Computed values

Hf4 In1 N2 Zn1 (P-6m2, #187), substitutional Al impurity at the Zn site, substitution level 1/4 | DFT-r2SCAN | substitution energy -0.37 eV
Ge3 Si8 Sn3 (R3m, #160), substitutional As impurity at the Ge site (site 3 of 3), substitution level 1/9 | rev-vdW-DF2 (remark: doubtful: it includes the strain energy of another functional's geometry) | substitution energy 0.57 eV